[optB88-vdW] cubic Cs4SnPb3I12 (Im-3m) (remark: doubtful: the cell and its end members may not have kept one structure): CsSnI3–CsPbI3 mixing energy (Pm-3m endmembers as reference) = 0.570 meV atom⁻¹
[PET-MAD-S 1.6 (machine-learned potential)] tetragonal Cs2SnPbI6 (P4/mmm): CsSnI3–CsPbI3 mixing energy (Pm-3m endmembers as reference) = 1.944 meV atom⁻¹